DFT results

1. Fe3Co4Si (I4/mmm): DFT-r2SCAN elongation of the equilibrium shape 1, flatness of the equilibrium shape 1.01, mean surface energy of the equilibrium shape 2.586 J/m², formation energy of a 5 nm particle -0.075 eV per atom, sphericity of the equilibrium shape 0.95
2. HoNbO4 (C2/c): DFT-r2SCAN elongation of the equilibrium shape 1.081, flatness of the equilibrium shape 1.35, share of the equilibrium shape on its main form of face 29 %, mean surface energy of the equilibrium shape 1.12 J/m², formation energy of a 5 nm particle -3.382 eV per atom, sphericity of the equilibrium shape 0.91
3. Ta2GaC MAX phase (P6_3/mmc): DFT-r2SCAN elongation of the equilibrium shape 1.25, flatness of the equilibrium shape 1, share of the equilibrium shape on its main form of face 50 %, mean surface energy of the equilibrium shape 2.31 J/m², formation energy of a 5 nm particle -0.314 eV per atom, sphericity of the equilibrium shape 0.93
4. Y2HfN3 (P-3m1): DFT-r2SCAN elongation of the equilibrium shape 1.01, flatness of the equilibrium shape 1, share of the equilibrium shape on its main form of face 100 %, mean surface energy of the equilibrium shape 1.31 J/m², formation energy of a 5 nm particle -1.808 eV per atom, sphericity of the equilibrium shape 0.81
5. Ruddlesden-Popper Sr3Cr2O7 (I4/mmm): DFT-r2SCAN (remark: with most of the surface rearranged) elongation of the equilibrium shape 1, flatness of the equilibrium shape 1.09, share of the equilibrium shape on its main form of face 39 %, mean surface energy of the equilibrium shape 0.787 J/m², formation energy of a 5 nm particle -2.674 eV per atom, sphericity of the equilibrium shape 0.89
6. CaNi3Ga2 (P6/mmm): r2SCAN+rVV10 elongation of the equilibrium shape 1.11, flatness of the equilibrium shape 1, share of the equilibrium shape on its main form of face 34 %, mean surface energy of the equilibrium shape 1.782 J/m², formation energy of a 5 nm particle -0.258 eV per atom, sphericity of the equilibrium shape 0.96
7. high-temperature clinoenstatite (MgSiO3): DFT-r2SCAN elongation of the equilibrium shape 1.34, flatness of the equilibrium shape 1.14, share of the equilibrium shape on its main form of face 56 %, mean surface energy of the equilibrium shape 1.26 J/m², formation energy of a 5 nm particle -2.947 eV per atom, sphericity of the equilibrium shape 0.886
8. Sr4Fe3O10 (I4/mmm): DFT-r2SCAN elongation of the equilibrium shape 1, flatness of the equilibrium shape 1.47, share of the equilibrium shape on its main form of face 44 %, mean surface energy of the equilibrium shape 0.841 J/m², formation energy of a 5 nm particle -2.297 eV per atom, sphericity of the equilibrium shape 0.83
9. Ti2Si (P63/mmc): DFT-r2SCAN elongation of the equilibrium shape 1, flatness of the equilibrium shape 1.08, share of the equilibrium shape on its main form of face 49 %, mean surface energy of the equilibrium shape 2.014 J/m², formation energy of a 5 nm particle -0.417 eV per atom
10. CuTa2O6 (P42/mnm): DFT-r2SCAN elongation of the equilibrium shape 1.18, flatness of the equilibrium shape 1, share of the equilibrium shape on its main form of face 41 %, mean surface energy of the equilibrium shape 1.09 J/m², formation energy of a 5 nm particle -2.434 eV per atom, sphericity of the equilibrium shape 0.95
11. Ti7WN8 (Fm-3m): DFT-r2SCAN elongation of the equilibrium shape 1, flatness of the equilibrium shape 1, mean surface energy of the equilibrium shape 1.442 J/m², formation energy of a 5 nm particle -1.579 eV per atom
12. Ag2HgSnTe4 (I-42m): r2SCAN+rVV10 (remark: with most of the surface rearranged) elongation of the equilibrium shape 1, flatness of the equilibrium shape 1.139, share of the equilibrium shape on its main form of face 49 %, mean surface energy of the equilibrium shape 0.36 J/m², formation energy of a 5 nm particle -0.044 eV per atom, sphericity of the equilibrium shape 0.93
13. smithsonite (ZnCO3) (R-3c): r2SCAN+rVV10 elongation of the equilibrium shape 1, flatness of the equilibrium shape 1.48, share of the equilibrium shape on its main form of face 92 %, mean surface energy of the equilibrium shape 0.70 J/m², formation energy of a 5 nm particle -1.564 eV per atom, sphericity of the equilibrium shape 0.81
14. Li2TaO3 (Immm): DFT-r2SCAN elongation of the equilibrium shape 1.31, flatness of the equilibrium shape 1.035, share of the equilibrium shape on its main form of face 32 %, mean surface energy of the equilibrium shape 1.09 J/m², formation energy of a 5 nm particle -2.486 eV per atom, sphericity of the equilibrium shape 0.89
15. Mn5Al6 (Immm): DFT-r2SCAN elongation of the equilibrium shape 1.02, flatness of the equilibrium shape 1.01, mean surface energy of the equilibrium shape 1.655 J/m², formation energy of a 5 nm particle -0.071 eV per atom, sphericity of the equilibrium shape 0.96
16. MgCo2(PO4)2 (P21/c): DFT-r2SCAN elongation of the equilibrium shape 1.31, mean surface energy of the equilibrium shape 0.734 J/m², formation energy of a 5 nm particle -2.149 eV per atom
17. Ag2GaBO4 (I-4): DFT-r2SCAN elongation of the equilibrium shape 1.08, flatness of the equilibrium shape 1, share of the equilibrium shape on its main form of face 100 %, mean surface energy of the equilibrium shape 0.59 J/m², formation energy of a 5 nm particle -1.418 eV per atom, sphericity of the equilibrium shape 0.84
18. Nb2N3 (Pnma): DFT-r2SCAN elongation of the equilibrium shape 1.01, sphericity of the equilibrium shape 0.92
19. ε-Cu3Sn (Pmmn): DFT-r2SCAN elongation of the equilibrium shape 1.12, flatness of the equilibrium shape 1.03, share of the equilibrium shape on its main form of face 27 %, mean surface energy of the equilibrium shape 1.003 J/m², formation energy of a 5 nm particle 0.144 eV per atom, sphericity of the equilibrium shape 0.94
20. Ca2CuO2Br2 (I4/mmm): r2SCAN+rVV10 elongation of the equilibrium shape 1, flatness of the equilibrium shape 5.57, share of the equilibrium shape on its main form of face 72 %, mean surface energy of the equilibrium shape 0.35 J/m², formation energy of a 5 nm particle -2.121 eV per atom, share of the equilibrium shape on {001} 71.7 %
21. Sc5Hf5Si6 (Amm2): r2SCAN+rVV10 elongation of the equilibrium shape 1.03, flatness of the equilibrium shape 1.073, mean surface energy of the equilibrium shape 1.98 J/m², formation energy of a 5 nm particle -0.485 eV per atom, sphericity of the equilibrium shape 0.95
22. La6Rh3Ir (P2_1/m): r2SCAN+rVV10 (remark: with most of the surface rearranged) elongation of the equilibrium shape 1, flatness of the equilibrium shape 1.145, share of the equilibrium shape on its main form of face 25 %, mean surface energy of the equilibrium shape 0.89 J/m², formation energy of a 5 nm particle -0.442 eV per atom, sphericity of the equilibrium shape 0.92
23. Sc4HfN4 (I4/m): DFT-r2SCAN elongation of the equilibrium shape 1, flatness of the equilibrium shape 1.08, share of the equilibrium shape on its main form of face 63 %, mean surface energy of the equilibrium shape 1.50 J/m², formation energy of a 5 nm particle -1.722 eV per atom, sphericity of the equilibrium shape 0.83
24. V7Si (I4/mmm): DFT-r2SCAN elongation of the equilibrium shape 1, flatness of the equilibrium shape 1.06, mean surface energy of the equilibrium shape 2.64 J/m², formation energy of a 5 nm particle 0.072 eV per atom, sphericity of the equilibrium shape 0.97, share of the equilibrium shape on {001} 10.3 %
25. Rb3Nb(O2)4 (I-42m): DFT-r2SCAN elongation of the equilibrium shape 1, flatness of the equilibrium shape 1.1, share of the equilibrium shape on its main form of face 56 %, mean surface energy of the equilibrium shape 0.35 J/m², formation energy of a 5 nm particle -1.482 eV per atom, sphericity of the equilibrium shape 0.94
26. Lu2FeC4 (Ibam): r2SCAN+rVV10 elongation of the equilibrium shape 1.42, flatness of the equilibrium shape 1.26, share of the equilibrium shape on its main form of face 32 %, mean surface energy of the equilibrium shape 1.77 J/m², formation energy of a 5 nm particle -0.194 eV per atom
27. ZnP4O11 (P-1): DFT-r2SCAN elongation of the equilibrium shape 1.096, flatness of the equilibrium shape 1.15, share of the equilibrium shape on its main form of face 21 %, mean surface energy of the equilibrium shape 0.68 J/m², formation energy of a 5 nm particle -2.107 eV per atom, sphericity of the equilibrium shape 0.89
28. MgGa2SiN4 (I-42m): DFT-r2SCAN elongation of the equilibrium shape 1, flatness of the equilibrium shape 1.01, share of the equilibrium shape on its main form of face 62 %, mean surface energy of the equilibrium shape 2.18 J/m², formation energy of a 5 nm particle -0.785 eV per atom, sphericity of the equilibrium shape 0.908
29. InSnO2 (R-3m): r2SCAN+rVV10 (remark: with most of the surface rearranged) elongation of the equilibrium shape 1.03, flatness of the equilibrium shape 1, share of the equilibrium shape on its main form of face 66 %, mean surface energy of the equilibrium shape 0.758 J/m², formation energy of a 5 nm particle -1.364 eV per atom, sphericity of the equilibrium shape 0.90
30. Hg-1223 (Ba2Ca2Cu3HgO8): DFT-r2SCAN elongation of the equilibrium shape 1.02, flatness of the equilibrium shape 1, mean surface energy of the equilibrium shape 0.943 J/m², formation energy of a 5 nm particle -1.807 eV per atom, sphericity of the equilibrium shape 0.96
31. alpha-SrMnO3 (P6_3/mmc): r2SCAN+U elongation of the equilibrium shape 1.32, flatness of the equilibrium shape 1, share of the equilibrium shape on its main form of face 38 %, mean surface energy of the equilibrium shape 1.21 J/m², formation energy of a 5 nm particle -2.436 eV per atom, sphericity of the equilibrium shape 0.93
32. BaPb2Bi2 (R-3m): r2SCAN+rVV10 elongation of the equilibrium shape 1, flatness of the equilibrium shape 1.65, share of the equilibrium shape on its main form of face 37 %, mean surface energy of the equilibrium shape 0.40 J/m², formation energy of a 5 nm particle -0.357 eV per atom, sphericity of the equilibrium shape 0.84